DFT results

amorphous HfAl2O5, interstitial Cu, mean over sites | HSE06 (remark: this method failed its lab check; a learned potential made the glass) | charge-state transition level (+/2+) referenced to the VBM 2.18 eV | charge-state transition level (+/2+) under the CBM 3.55 eV | charge-state transition level (-/+) referenced to the VBM 4.74 eV | charge-state transition level (-/+) under the CBM 0.99 eV
non-crystalline LaTiTaOx (La:Ti:Ta = 40:32:28) | r2SCAN+rVV10 (remark: a learned potential made the glass) | cv (harmonic, 500 K) 0.431 kJ/(kg K) | cv (harmonic, 600 K) 0.445 kJ/(kg K)